crystal; case; method; ħω_p (DMFT, σ(ω) integrated from 0 to 0.5 eV) [eV]
B2 GaCo; double counting: fixed, kelvin: 600, wavelength: 633; r²SCAN+DMFT at 600 K with a fixed double counting, paramagnetic, from the conductivity under 0.5 eV; 4.04